Simulation summary

[DFT (PBEsol)] MnS (space group R-3m, no. 166), neutral H in an interstitial position, Mn-rich case, periodic cell with 28 atoms: E_f = 1.4 eV
[DFT (PBE)] Ge2Mn6SiSn3Y (space group P-6m2, no. 187): formation energy from the elements = -0.2 eV per atom
[r2SCAN meta-GGA] ordered Si0.5Ge0.5 (space group I-4m2, no. 119): lattice parameter a = 3.927 Å, c-axis lattice parameter = 16.62 Å
[PET-MAD-S 1.6 (machine-learned potential)] Al5As3InP2Sb (space group Cm, no. 8): formation energy from the elements = -0.5 eV per atom
[r2SCAN+D3(BJ)] chalcopyrite Ga0.5Al0.5P, (110) facet, thickness t = 7.7 Å: surface formation energy = 1.1 J m-2
[MEAM (force field)] Co2FeNi3 (space group C2/m, no. 12): Hill shear modulus = 89.78 GPa, isotropic Young's modulus in the Voigt–Reuss–Hill (VRH) scheme = 236.5 GPa, Poisson's ratio from the Hill-averaged bulk and shear moduli = 0.317, vL (polycrystal) = 6.223 km/s, shear sound speed (polycrystalline) = 3.219 km/s, θD from elastic constants = 479.9 K
[HSE06@PBE] HfO2 (space group P4_2/nmc, no. 137), (100) facet, thickness t = 7.2 Å: electron affinity = 1.5 eV [experimental value: HfO2 (phase not stated): electron affinity = 2.5 eV]
[revPBE] C2InV (space group R3m, no. 160), (11-20) facet, thickness t = 10.2 Å: computed Eg (direct) = 0.505 eV
[DFT (PBEsol)] Cd4HgMgS5Se (space group Cm, no. 8): me* = 0.11 mₑ
[HSE06@PBE] ordered YTa0.5Nb0.5O4 (space group C222, no. 21): computed energy gap = 4.0 eV
[r2SCAN meta-GGA] O4TiV (space group Pc, no. 7), (010) facet, thickness t = 9.1 Å (remark: doubtful: it includes the strain energy of another functional's geometry): surface formation energy = 0.7 J m-2
[r2SCAN meta-GGA] ordered Mg0.75Zn0.25O (space group Cmmm, no. 65): formation energy from the elements = -2.7 eV per atom